DFT results

At the rev-vdW-DF2 level, the band of the symmetric Mo-Cl stretch of Cl bonded to Mo (one mode per cell) at the reacting site before the step O-MoCl4* + H2O → O-MoCl3(OH)* + HCl (earlier: MoCl5 binds at O-H and loses Cl as HCl) on α-cristobalite SiO2(101) with a single-silanol density of 4.9 nm⁻² (in-plane cell area of 1.6 nm²) (remark: not checked against measurements; less sure, as it couples to atoms that were held) shows an out-of-plane IR intensity per cell of 16 km/mol.
At the PBEsol level, the band of the bend of CH bonded to C and Si (the highest in wavenumber of 3 such; one mode per cell) at the reacting site after the step C2H2(g) → C2H2* (at the two atoms of one dimer (bare Si and bare Si)) on otherwise H-covered Si(001)-2×1 (2.4 nm² cell) (remark: not checked against measurements; the product may have lower forms; rough, from few k-points) shows an infrared band strength per cell, summed over the two in-plane axes of 11 km/mol.